Relaxed structures from a DFT study of interstitial O near the interface of SiO2 on Si0.5Ge0.5(001) strained to Si

They can include metastable forms and reference structures, such as a clean host or a free molecule. Learned potentials proposed many of the starting structures, and made any amorphous part.

A periodic cell (Ge88H12O139Si178), relaxed in HSE06:
417
Lattice="10.8886 10.8886 0 -10.8886 10.8886 0 0.5626 0.159 30.5215" pbc="T T T"
O 2.739 8.237 0.029
O -8.017 8.148 0.151
O -2.565 2.605 0.253
O -2.494 13.539 0.275
Si 3.759 9.488 0.352
Si 1.658 7.112 0.553
Si -6.945 9.307 0.636
Si 4.415 15.043 0.616
Si -6.493 15.053 0.622
Si 1.707 17.959 0.608
Si -9.566 12.096 0.705
Si 1.333 12.129 0.724
Si -1.49 3.727 0.817
Si -3.376 7.337 0.774
O 5.202 8.986 0.813
Si -1.746 9.113 0.755
Si -3.601 12.423 0.769
Si 7.212 12.374 0.758
Si -3.227 18.112 0.814
Si -1.713 19.963 0.753
Si -1.398 14.619 0.867
Si 2.802 5.431 1.842
Ge -5.262 8.21 1.949
Si 2.82 16.272 1.877
Si -2.584 5.464 1.996
Ge 0.121 8.217 1.975
Si -8.072 10.86 2.015
Si 2.793 10.856 1.997
Ge -5.174 13.685 2.038
Ge 0.163 19.113 1.989
Ge 0.105 2.623 2.148
Si -2.61 10.816 2.131
Si 8.272 10.785 2.105
Ge 5.702 13.668 2.052
Si -2.477 16.302 2.067
Ge 5.889 8.013 2.153
Ge 0.13 13.485 2.201
Ge 4.186 6.742 3.334
Ge -6.674 6.753 3.318
Si 1.536 4.087 3.359
Ge -1.185 6.767 3.428
Si -9.377 9.54 3.448
Si 1.49 9.531 3.423
Ge 4.214 12.246 3.352
Ge -6.668 12.276 3.359
Si 1.561 14.945 3.398
Si -3.878 4.137 3.471
Si -4.008 9.539 3.485
Ge 9.622 12.139 3.536
Si -3.865 15.019 3.483
Ge -1.121 17.668 3.474
Si 6.983 9.537 3.589
Ge -1.265 12.14 3.577
Si -2.566 2.747 4.848
Ge 0.183 5.382 4.84
Si -7.999 8.162 4.763
Si -2.586 8.176 4.798
Si 2.876 8.176 4.759
Si 2.899 13.623 4.802
Si -8.004 13.661 4.779
Ge -5.317 16.31 4.843
Ge 5.565 16.31 4.837
Ge 0.156 10.788 4.93
Ge -5.35 10.894 4.866
Ge 5.546 10.888 4.874
Si -2.569 13.635 4.875
Ge 0.22 16.257 4.874
Si -2.508 19.056 4.874
Ge 0.153 21.696 4.922
Si -1.218 4.056 6.243
Ge -3.91 6.807 6.232
Ge 1.575 6.795 6.216
Si -6.722 9.51 6.22
Si 4.168 9.507 6.222
Ge 1.554 12.248 6.234
Ge -9.333 12.268 6.22
Si -6.69 14.966 6.236
Si 4.205 14.958 6.237
Ge -3.899 17.693 6.245
Ge 1.6 17.682 6.239
Si -1.273 9.47 6.269
Ge -3.921 12.26 6.262
Ge 6.975 12.268 6.256
Si -1.213 14.945 6.258
Si -1.224 20.376 6.314
Si -2.571 5.394 7.62
Ge -5.308 8.206 7.635
Ge 0.151 8.153 7.637
Ge 5.582 8.205 7.637
Si -8.037 10.85 7.629
Si 2.855 10.84 7.638
Si -2.567 16.278 7.634
Ge 0.16 2.736 7.661
Si 2.882 5.413 7.652
Si -2.586 10.848 7.654
Si 8.307 10.857 7.659
Ge 0.162 13.616 7.668
Ge -5.303 13.651 7.655
Ge 5.595 13.652 7.659
Si 2.897 16.292 7.664
Ge 0.183 19.042 7.665
Si 1.553 4.07 9.05
Ge -1.233 6.758 9.036
Si 1.518 9.509 9.039
Ge -6.702 12.244 9.021
Ge 4.191 12.243 9.02
Ge -1.228 17.651 9.041
Ge 4.21 6.807 9.068
Si -3.931 9.533 9.055
Si 6.959 9.537 9.054
Ge -1.25 12.23 9.074
Ge 9.643 12.24 9.076
Si -3.896 14.966 9.056
Si 1.556 14.953 9.054
Si 6.999 14.972 9.055
Ge 4.219 17.695 9.074
Si 1.537 20.408 9.054
Si -2.586 8.159 10.402
Ge -5.323 10.888 10.448
Ge 5.567 10.888 10.45
Si -2.585 19.051 10.402
Ge 0.159 5.378 10.455
Si 2.852 8.202 10.461
Ge 0.15 10.831 10.47
Si -8 13.628 10.451
Si -2.585 13.635 10.481
Si 2.892 13.624 10.453
Si 8.308 13.64 10.483
Ge -5.269 16.3 10.466
Ge 0.162 16.265 10.456
Ge 5.627 16.301 10.472
Si 2.865 19.093 10.469
Ge 0.152 21.724 10.472
Si -1.284 9.478 11.811
Si 9.606 9.481 11.811
Si 4.17 9.574 11.849
Si -1.221 4.069 11.88
Si 4.229 4.071 11.857
Ge -3.871 6.805 11.879
Ge 1.547 6.771 11.86
Si -6.712 9.576 11.856
Ge -9.319 12.234 11.856
Ge 1.57 12.23 11.853
Ge -3.97 12.284 11.887
Ge 6.921 12.285 11.886
Si -1.223 14.955 11.876
Si 4.232 14.959 11.857
Ge -3.875 17.693 11.872
Ge 1.549 17.66 11.858
Ge 0.07 8.117 13.215
Ge -5.305 8.241 13.196
Ge 5.579 8.239 13.19
Si -2.654 10.796 13.176
Si 8.235 10.796 13.177
Ge 0.181 13.607 13.249
Ge 0.072 19.006 13.212
Ge 0.181 2.72 13.254
Si -2.535 5.41 13.293
Si 2.925 5.401 13.26
Si -8.014 10.884 13.328
Si 2.874 10.882 13.326
Si -2.537 16.298 13.288
Si 2.927 16.291 13.258
Ge -5.333 13.682 13.375
Ge 5.557 13.682 13.376
Ge -1.273 12.135 14.502
Ge 9.615 12.134 14.503
Si 1.597 4.06 14.642
Ge 4.267 6.851 14.627
Si 1.466 9.446 14.556
Si 1.597 14.947 14.636
Ge 4.267 17.74 14.627
Si 1.467 20.333 14.554
Si -3.972 9.534 14.659
Si 6.914 9.531 14.656
Si -3.867 15.033 14.734
Si 7.022 15.032 14.736
Ge -1.246 6.782 14.766
Ge -6.72 12.285 14.831
Ge 4.17 12.282 14.829
Ge -1.247 17.668 14.761
Si 0.056 10.723 15.864
Si 0.056 21.609 15.862
Si 2.804 8.169 15.972
Si -2.512 13.545 15.952
Si 8.376 13.543 15.954
Si 2.804 19.058 15.973
Ge 0.254 5.378 16.072
Ge -5.064 5.716 16.116
Ge 5.825 5.715 16.117
Si -2.637 8.235 16.081
Si 8.252 8.232 16.079
Ge 0.255 16.265 16.067
Si 3.011 2.992 16.225
Ge -5.261 10.881 16.17
Ge 5.626 10.876 16.169
Si 3.013 13.882 16.218
O 1.084 0.88 16.583
O 1.082 11.77 16.59
Si -0.807 3.61 17.224
Si -0.808 14.501 17.224
Si 4.234 15.49 17.347
Si 4.234 4.603 17.351
Si 1.832 6.574 17.385
Si -6.902 9.606 17.357
Si 3.988 9.6 17.36
Si 9.435 9.748 17.354
Si -1.455 9.753 17.354
Si -3.567 12.058 17.41
Si 7.321 12.052 17.407
Si 1.832 17.46 17.384
Si 0.798 2.005 17.714
O 2.29 2.655 17.713
Si 0.802 12.899 17.718
O 2.293 13.55 17.707
Ge -3.949 7.183 17.782
Ge 6.945 7.179 17.787
O 3.074 5.637 17.9
O -2.466 10.938 17.897
O 8.421 10.932 17.896
O 3.073 16.523 17.897
H -7.814 10.567 18.034
H 3.077 10.562 18.038
H -1.239 4.016 18.573
O -5.862 14.864 18.624
H -1.247 14.912 18.568
O 5.023 14.856 18.62
O 1.105 7.2 18.698
O -0.892 8.951 18.668
O -4.069 12.911 18.706
O 6.817 12.902 18.704
O 1.101 18.081 18.697
O -0.893 19.834 18.668
Si -5.555 8.559 18.898
Si 5.338 8.554 18.901
O 0.309 1.227 19.043
O 0.331 12.128 19.056
O -3.336 4.476 19.412
Si -0.25 7.67 19.431
Si -4.56 14.295 19.381
Si 6.33 14.291 19.372
O -3.338 15.369 19.436
Si -0.248 18.556 19.435
O -1.29 6.417 19.469
O -1.29 17.305 19.487
Si -2.868 6.024 19.653
O -4.953 9.851 19.735
O 5.933 9.851 19.734
Si -2.869 16.917 19.673
O -6.144 7.544 20.05
O 4.76 7.535 20.055
Si 0.034 1.258 20.629
Si 0.045 12.15 20.64
O 0.164 8.158 20.913
O -5.043 13.991 20.874
O 5.857 13.994 20.871
O 0.176 19.049 20.913
O -1.543 12.095 21.001
O 9.338 12.091 21.01
O 0.675 2.627 21.158
O -3.138 6.321 21.237
Si -5.242 10.418 21.228
Si 5.642 10.417 21.227
O -10.182 10.8 21.24
O 0.708 10.796 21.247
O 0.683 13.513 21.189
O -6.242 11.68 21.285
O 4.651 11.686 21.282
O -3.137 17.219 21.259
O 3.259 2.976 21.52
O 3.271 13.877 21.509
Si -6.319 7.686 21.657
Si 4.572 7.684 21.661
Si -6.174 13.234 21.734
Si 4.724 13.24 21.729
O -3.842 10.916 21.832
O 7.045 10.901 21.835
O 1.596 4.982 21.9
Si 0.045 9.454 21.87
O 1.611 15.872 21.927
Si 0.051 20.346 21.867
O 3.051 7.278 22.014
O 3.047 18.181 22.02
Si 1.783 3.363 22.061
O -5.94 9.212 22.063
O 4.935 9.215 22.06
O -1.535 9.728 22.11
O 9.358 9.721 22.105
Si 8.598 11.147 22.112
Si -2.287 11.159 22.106
Si 1.802 14.254 22.076
O -5.352 6.691 22.47
O 5.538 6.702 22.492
Si -3.861 6.118 22.676
Si -3.861 17.015 22.699
Si 2.329 6.085 22.828
Si 2.332 16.99 22.846
O -3.901 4.564 23.142
O -3.91 15.457 23.152
O 0.77 9.169 23.273
O -5.67 13.414 23.261
O 5.219 13.422 23.259
O 0.779 20.074 23.272
O -2.142 11.854 23.547
O 1.506 2.838 23.559
O 3.462 5.246 23.621
O 8.737 11.828 23.56
O 1.557 13.725 23.577
O 3.479 16.189 23.652
O 1.334 6.705 23.928
O -3.158 6.972 23.858
O 1.316 17.608 23.93
O -3.162 17.856 23.893
Si -4.688 14.39 24.1
Si 6.208 14.393 24.097
H 1.946 3.244 24.309
H 1.99 14.15 24.322
Si 0.663 8.076 24.451
Si 0.658 18.985 24.452
O -0.863 7.756 24.783
O -0.875 18.695 24.783
O -3.674 13.46 24.939
O 7.216 13.453 24.933
Si -2.783 12.114 24.996
Si 8.085 12.093 25.004
Si 3.904 5.101 25.155
Si -2.304 7.228 25.206
O -5.571 15.227 25.167
O 5.337 15.24 25.163
Si 3.936 16.026 25.18
Si -2.299 18.14 25.232
O -3.68 10.824 25.43
O 7.171 10.812 25.435
O 2.725 4.195 25.811
O 4.03 6.551 25.832
O 1.372 8.646 25.762
O 2.747 15.124 25.822
O 1.379 19.539 25.766
O 4.09 17.466 25.877
O -2.174 5.823 26.015
O 9.314 12.321 26.027
O -1.552 12.358 26.01
O -2.122 16.743 26.046
O -2.946 8.375 26.162
O 7.936 8.388 26.194
O 5.419 8.811 26.174
O -5.455 8.874 26.197
Si -4.003 9.577 26.417
Si 6.842 9.565 26.424
H -8.073 10.646 26.357
H 2.838 10.616 26.368
O 0.759 2.662 26.683
O 0.779 13.58 26.667
Si -6.329 7.712 26.93
Si 4.534 7.654 26.901
Si 2.149 9.448 26.927
Si -8.744 9.472 26.923
Si 2.033 3.55 27.12
Si -0.716 13.138 27.141
Si 2.046 14.469 27.12
Si -0.743 2.227 27.15
O -1.537 3.61 27.474
Si -1.925 5.189 27.482
O -7.634 8.445 27.545
O 3.242 8.394 27.535
O -1.503 14.519 27.49
Si -1.894 16.097 27.512
O -7.747 13.515 27.839
O 3.149 13.539 27.84
O -3.972 10.19 27.922
O 6.8 10.193 27.924
O -5.575 15.05 27.923
O 5.218 15.209 27.896
O 5.409 6.842 28.006
O 1.088 9.955 28.042
O 1.083 20.859 28.04
O 1.617 4.755 28.098
O -5.438 6.955 28.063
O 5.532 12.546 28.113
O 1.626 15.671 28.098
O -0.705 6.024 28.173
O -0.692 16.927 28.241
O -3.29 5.373 28.323
O -5.495 12.357 28.287
O -3.274 16.263 28.328
O -0.534 12.077 28.358
O 10.327 12.065 28.38
Si -6.305 13.731 28.529
Si 4.608 13.818 28.468
Si -4.864 5.542 28.608
Si -4.856 16.353 28.59
Si 6.034 11.222 28.917
Si -4.715 11.129 29.01
Si 0.557 5.505 29.051
Si 0.149 10.78 29.065
Si 11.014 10.761 29.072
Si 0.599 16.418 29.085
O 4.693 10.53 29.536
O 9.929 9.724 29.698
O -0.95 9.768 29.708
O 1.363 6.686 29.797
O -5.769 10.217 29.837
O 1.428 17.599 29.811
H -3.105 7.264 29.866
O -3.623 11.803 29.983
O 7.087 11.76 30.02
H -3.154 18.076 29.959
O -0.04 4.433 30.089
O -6.476 14.058 30.106
O 4.482 14.057 30.066
H 2.497 2.237 30.229
O 5.766 5.399 30.193
O 0.05 15.349 30.151
O 5.777 16.314 30.212
O 0.994 11.259 30.348
H 2.53 13.207 30.305
O -9.937 11.213 30.38

A periodic cell (Ge88H12O139Si178, charge -1, net moment 1 μB), relaxed in HSE06:
417
Lattice="10.8886 10.8886 0 -10.8886 10.8886 0 0.5626 0.159 30.5215" pbc="T T T"
Si 2.167 6.643 0.113
O 2.906 8.117 0.053
O -8.018 8.152 0.165
O -2.506 2.667 0.29
Si 4.089 4.535 0.296
O -2.539 13.558 0.283
Si -6.949 9.318 0.649
Si 3.939 9.272 0.599
Si 4.396 15.014 0.637
Si 1.713 17.951 0.604
Si -9.527 12.103 0.717
Si 1.32 12.09 0.712
Si -3.374 7.326 0.784
Si -1.723 9.079 0.756
Si 7.304 12.413 0.783
Si -3.689 12.479 0.791
Si -3.373 18.219 0.788
Si -1.739 19.99 0.769
Si -1.435 3.791 0.852
Si -1.474 14.672 0.854
Ge -5.341 13.829 1.905
Si 2.817 16.272 1.892
Si -2.574 5.483 2.036
Ge 0.166 8.129 1.952
Ge -5.258 8.214 1.95
Ge 5.623 8.214 1.951
Si 2.8 10.816 1.997
Si -8.064 10.862 2.047
Si -2.598 16.366 2.038
Ge 0.141 19.095 1.974
Si 2.793 5.474 2.096
Si -2.627 10.825 2.1
Si 8.306 10.818 2.147
Ge 5.711 13.65 2.052
Ge 0.146 2.644 2.158
Ge 0.101 13.507 2.158
Ge -6.674 6.76 3.321
Ge -6.642 12.321 3.332
Ge 4.238 6.819 3.415
Si -9.394 9.528 3.438
Si 1.482 9.494 3.417
Ge 4.199 12.24 3.352
Si 1.531 14.947 3.388
Si -3.935 14.992 3.43
Ge -1.18 17.664 3.442
Si -3.881 4.134 3.475
Si 1.518 4.067 3.469
Ge -1.188 6.8 3.462
Si -4.001 9.547 3.483
Si 6.885 9.545 3.484
Ge -1.283 12.149 3.549
Ge 9.655 12.173 3.559
Si -8.013 8.161 4.762
Si -2.606 8.185 4.822
Si 2.872 8.204 4.806
Ge -5.364 10.906 4.849
Si -7.994 13.626 4.82
Si 2.876 13.628 4.791
Si -2.595 13.652 4.839
Ge 5.558 16.308 4.838
Si -2.585 19.071 4.806
Si -2.566 2.759 4.863
Ge 0.145 5.394 4.888
Ge 0.138 10.788 4.901
Ge 5.532 10.887 4.87
Ge -5.302 16.302 4.854
Ge 0.177 16.265 4.85
Ge 0.156 21.69 4.93
Ge -3.928 6.807 6.245
Ge 1.568 6.8 6.237
Si -6.728 9.515 6.211
Ge -9.336 12.249 6.247
Ge 1.535 12.244 6.222
Ge -3.928 12.267 6.242
Ge 6.966 12.267 6.248
Si -1.238 14.945 6.243
Si -6.697 14.974 6.245
Si 4.185 14.96 6.229
Ge -3.903 17.696 6.244
Ge 1.571 17.679 6.222
Si -1.242 4.063 6.281
Si -1.281 9.484 6.27
Si 4.156 9.533 6.251
Si -1.279 20.375 6.269
Si -2.595 5.401 7.644
Ge -5.329 8.209 7.637
Ge 0.14 8.165 7.643
Ge 5.575 8.206 7.639
Si -8.039 10.837 7.644
Si -2.599 10.861 7.649
Ge 5.581 13.654 7.649
Si -2.571 16.286 7.633
Ge 0.145 19.048 7.633
Ge 0.151 2.73 7.671
Si 2.874 5.413 7.664
Si 2.839 10.862 7.653
Si 8.292 10.857 7.655
Ge 0.146 13.621 7.654
Ge -5.305 13.654 7.652
Si 2.873 16.294 7.654
Ge -1.244 6.769 9.042
Si -3.942 9.537 9.049
Si 1.507 9.518 9.046
Ge -6.704 12.246 9.021
Ge 4.18 12.258 9.027
Si 1.541 14.953 9.048
Ge -1.235 17.654 9.04
Si 1.51 20.398 9.042
Si 1.544 4.068 9.057
Ge 4.203 6.811 9.073
Si 6.949 9.537 9.055
Ge -1.26 12.238 9.07
Ge 9.628 12.235 9.078
Si -3.901 14.971 9.053
Si 6.975 14.971 9.062
Ge 4.196 17.695 9.07
Si -2.598 8.167 10.404
Si 8.296 8.164 10.403
Ge -5.33 10.889 10.449
Ge 5.556 10.891 10.448
Ge 0.149 5.382 10.455
Si 2.844 8.208 10.463
Ge 0.136 10.839 10.472
Si -8.006 13.626 10.453
Si -2.591 13.641 10.481
Si 2.879 13.635 10.457
Si 8.293 13.639 10.483
Ge -5.276 16.301 10.467
Ge 0.154 16.268 10.454
Ge 5.604 16.303 10.472
Si 2.841 19.089 10.465
Ge 0.14 21.721 10.47
Si -1.295 9.484 11.814
Si 9.597 9.48 11.814
Si -6.727 9.575 11.848
Si -1.233 4.07 11.877
Si 4.223 4.071 11.858
Ge -3.885 6.806 11.874
Ge 1.539 6.773 11.858
Si 4.161 9.578 11.851
Ge -9.328 12.232 11.853
Ge 1.56 12.234 11.854
Ge -3.975 12.285 11.887
Ge 6.91 12.285 11.888
Si -1.23 14.958 11.877
Si 4.217 14.964 11.865
Ge -3.882 17.693 11.874
Ge 1.539 17.657 11.864
Ge 0.172 2.721 13.249
Ge 0.064 8.12 13.212
Ge -5.318 8.242 13.192
Ge 5.573 8.242 13.19
Si -2.662 10.8 13.182
Si 8.226 10.798 13.177
Ge 0.063 19.003 13.215
Si -2.546 5.412 13.29
Si 2.918 5.404 13.258
Si -8.023 10.883 13.326
Si 2.865 10.886 13.328
Ge 0.174 13.61 13.252
Si -2.544 16.299 13.291
Si 2.916 16.293 13.268
Ge -5.338 13.682 13.376
Ge 5.547 13.683 13.376
Ge -1.277 12.136 14.507
Ge 9.607 12.137 14.503
Si 1.59 4.061 14.636
Ge 4.261 6.853 14.625
Si 1.46 9.446 14.556
Si 1.588 14.947 14.644
Ge 4.261 17.742 14.63
Si 1.459 20.332 14.554
Si -3.982 9.533 14.659
Si 6.908 9.533 14.657
Si -3.872 15.032 14.737
Si 7.015 15.032 14.734
Ge -1.253 6.782 14.761
Ge -6.725 12.282 14.828
Ge 4.162 12.284 14.831
Ge -1.253 17.667 14.765
Si 0.051 10.721 15.867
Si 0.051 21.612 15.859
Si 2.801 8.171 15.973
Si -2.517 13.544 15.958
Si 8.37 13.546 15.955
Si 2.797 19.058 15.974
Ge 0.249 5.382 16.068
Ge -5.069 5.714 16.116
Ge 5.82 5.719 16.115
Si -2.642 8.234 16.079
Si 8.249 8.236 16.078
Ge 0.245 16.262 16.076
Si 3.009 2.995 16.215
Ge -5.271 10.875 16.172
Ge 5.621 10.881 16.169
Si 3.007 13.88 16.223
O 1.084 0.883 16.576
O 1.08 11.762 16.598
Si -0.81 3.614 17.22
Si -0.81 14.492 17.233
Si 4.23 4.604 17.346
Si 4.23 15.49 17.35
Si 1.829 6.575 17.383
Si -6.908 9.597 17.365
Si 3.985 9.604 17.36
Si -1.458 9.748 17.357
Si 9.431 9.754 17.352
Si -3.574 12.05 17.407
Si 7.315 12.056 17.411
Si 1.827 17.459 17.383
Si 0.799 2.01 17.703
O 2.29 2.661 17.705
Si 0.801 12.891 17.725
O 2.29 13.545 17.715
Ge -3.947 7.176 17.781
Ge 6.941 7.184 17.78
O 3.069 5.635 17.899
O -2.471 10.933 17.899
O 8.417 10.936 17.898
O 3.07 16.524 17.901
H 3.075 10.564 18.043
H -7.817 10.556 18.05
H -1.236 4.014 18.572
O -5.871 14.855 18.619
H -1.239 14.898 18.583
O 5.021 14.859 18.624
O 1.104 7.2 18.698
O -0.895 8.948 18.674
O -4.078 12.9 18.704
O 6.811 12.904 18.711
O 1.102 18.087 18.697
O -0.896 19.838 18.667
Si -5.554 8.544 18.898
Si 5.341 8.562 18.898
O 0.315 1.233 19.034
O 0.333 12.119 19.065
O -3.335 4.475 19.415
Si -0.248 7.668 19.435
Si -4.564 14.29 19.37
Si 6.328 14.295 19.377
O -3.341 15.363 19.407
Si -0.25 18.56 19.43
O -1.287 6.414 19.475
O -1.291 17.306 19.474
Si -2.866 6.023 19.658
O -4.953 9.837 19.731
O 5.939 9.858 19.731
Si -2.87 16.91 19.651
O -6.128 7.524 20.055
O 4.765 7.544 20.053
Si 0.052 1.262 20.621
Si 0.049 12.136 20.649
O 0.172 8.152 20.918
O -5.036 13.991 20.868
O 5.856 14.007 20.878
O 0.174 19.052 20.908
O -1.539 12.079 21.011
O 9.357 12.092 21.005
O 0.693 2.631 21.152
O -3.131 6.317 21.244
Si -5.241 10.404 21.224
Si 5.664 10.419 21.229
O -10.159 10.802 21.221
O 0.688 13.499 21.199
O -3.139 17.196 21.237
O 0.713 10.784 21.259
O -6.232 11.673 21.276
O 4.676 11.69 21.296
O -7.615 13.858 21.522
O 3.274 13.866 21.532
Si -6.307 7.669 21.662
Si 4.584 7.69 21.659
Si -6.159 13.225 21.731
Si 4.735 13.244 21.744
O -3.837 10.893 21.826
O 7.073 10.893 21.829
O 1.624 4.988 21.885
Si 0.053 9.442 21.884
O 1.603 15.857 21.943
Si 0.082 20.352 21.863
O 3.059 7.298 22.01
O 3.064 18.148 22.021
Si 1.8 3.369 22.057
O -5.943 9.201 22.06
O 4.956 9.218 22.061
O -1.529 9.712 22.117
O 9.395 9.736 22.132
Si -2.286 11.14 22.112
Si 8.622 11.155 22.116
Si 1.801 14.239 22.093
O -5.337 6.685 22.488
O 5.55 6.702 22.481
Si -3.842 6.12 22.691
Si -3.853 17.001 22.683
Si 2.347 6.093 22.819
Si 2.342 16.969 22.857
O -3.908 15.448 23.15
O -3.877 4.566 23.161
O 0.849 20.076 23.246
O 0.773 9.162 23.289
O -5.647 13.392 23.255
O 5.239 13.428 23.27
O 1.516 2.857 23.556
O 3.494 5.275 23.605
O -2.152 11.83 23.554
O 8.75 11.86 23.552
O 1.55 13.702 23.59
O 3.476 16.14 23.655
O 1.336 6.696 23.914
O -3.131 6.983 23.861
O 1.35 17.61 23.947
O -3.131 17.851 23.853
Si -4.678 14.377 24.102
Si 6.228 14.395 24.114
H 1.937 3.28 24.31
H 1.983 14.115 24.341
Si 0.697 19.002 24.439
Si 0.683 8.064 24.468
O -0.85 18.737 24.716
O -0.841 7.754 24.821
O -3.66 13.451 24.942
Si -2.786 12.092 25.007
Si 8.115 12.098 25.009
O 7.225 13.448 24.955
Si 3.923 5.123 25.145
Si -2.293 7.232 25.224
O -5.575 15.206 25.157
O 5.355 15.246 25.176
Si 3.935 15.999 25.186
Si -2.249 18.128 25.179
O -3.698 10.812 25.441
O 7.227 10.799 25.431
O 2.706 4.256 25.777
O 4.099 6.568 25.822
O 1.426 8.613 25.77
O 1.39 19.566 25.762
O 2.771 15.083 25.851
O -2.013 16.715 25.946
O 4.06 17.455 25.853
O -2.183 5.819 26.019
O -1.541 12.319 26.006
O 9.348 12.335 26.02
O -2.938 8.38 26.174
O 7.977 8.35 26.161
O -5.449 8.83 26.228
O 5.464 8.842 26.201
Si 6.913 9.547 26.422
Si -4.011 9.568 26.441
H -8.037 10.634 26.409
H 2.878 10.581 26.395
O 0.798 2.653 26.658
O 0.825 13.51 26.656
Si 4.61 7.647 26.916
Si -6.341 7.666 26.936
Si -8.732 9.462 26.949
Si 2.193 9.409 26.95
Si -0.7 2.237 27.143
Si 2.032 3.604 27.097
Si -0.681 13.091 27.127
Si 2.09 14.386 27.141
O -1.433 14.499 27.438
Si -1.785 16.087 27.423
O -1.491 3.623 27.469
Si -1.929 5.189 27.49
O -7.641 8.404 27.556
O 3.303 8.367 27.556
O 3.19 13.426 27.823
O -7.707 13.618 27.799
O -3.991 10.193 27.937
O 6.954 10.165 27.926
O -5.435 15.047 27.893
O 5.276 15.051 27.925
O 1.511 4.803 28.017
O -5.481 6.843 28.042
O 5.548 6.848 27.968
O 1.121 9.916 28.053
O -0.549 16.911 28.102
O 1.091 20.844 28.063
O -0.766 6.072 28.205
O 1.697 15.544 28.18
O -3.142 16.308 28.239
O -3.303 5.325 28.318
O -0.51 12.031 28.345
O -5.522 12.358 28.269
O 5.473 12.356 28.28
O 10.361 12.075 28.372
Si 4.614 13.696 28.533
Si -6.259 13.782 28.502
Si 6.013 16.337 28.606
Si -4.716 16.354 28.566
Si 0.534 5.569 29.039
Si -4.738 11.149 29.017
Si 6.219 11.112 29.013
Si 0.154 10.727 29.068
Si 11.031 10.773 29.087
Si 0.647 16.388 29.066
O -0.951 9.716 29.695
O 9.931 9.756 29.716
O 3.618 5.666 29.849
O 1.316 6.783 29.769
O -5.789 10.227 29.842
O 5.145 10.222 29.833
O 1.481 17.568 29.787
H -3.118 7.217 29.884
H -3.073 18.167 29.871
O -3.65 11.825 29.986
O 7.31 11.775 29.994
O -0.007 4.498 30.112
O 4.433 14.016 30.109
O -6.445 14.113 30.067
O -0.032 15.404 30.132
O -4.835 16.23 30.181
O 5.757 16.26 30.208
H 2.57 2.231 30.25
H 2.492 13.14 30.251
O -9.917 11.24 30.385
O 0.968 11.208 30.369
